DFT results

W5Mo7 (P2/m), +2% biaxial strain in the (001) plane by DFT (PBEsol) → volume per atom 15.9 Å^3/atom
La2GaAl2Sn (P-6m2) by DFT (PBEsol) → volume per atom 24.8 Å^3/atom